Computed values

We ran transition-state theory on optB88-vdW//r²SCAN+rVV10 on the reaction O-H* + HfI4 → O-HfI3* + HI at a full inhibitor layer of aniline (bound by aniline + OH* → C6H6N* + H2O; 4.2 per nm²), less one molecule per cell, on amorphous HfO2 with 6.7 OH per nm² (1.19 nm² cell, gas at 10 Pa) (remark: not checked against measurements; one patch of a glass that a learned potential made; with estimated vibrations) and found that its log10 of the net rate per site in s⁻¹ at 150 °C, ignoring competing reactions is -4.3, its log10 of the net rate per site in s⁻¹ at 250 °C, ignoring competing reactions is -3.9 and its log10 of the net rate per site in s⁻¹ at 350 °C, ignoring competing reactions is -3.5.